First-principles data

LAK on r2SCAN geometries predicts that a Ga atom (neighbours O at 1.86, 1.87 and 1.89 Å; H at 1.64 Å; nearest metal Ga at 3.22 Å; 1.64 Å from the defect) at an O vacancy holding two H (charge +2; as one H on metal and a hydroxyl; the missing O was bonded to 1 In and 3 Ga; nearest metals Ga at 1.9 Å, Ga at 2.2 Å, Ga at 2.3 Å, In at 2.5 Å and Ga at 3.6 Å) in amorphous In-Ga oxide (In:Ga = 1:5) (remark: such values missed their lab check; a learned potential made the glass) has a quadrupole coupling C_Q of ⁷¹Ga of -6.8 MHz and a field-gradient asymmetry η of 0.85.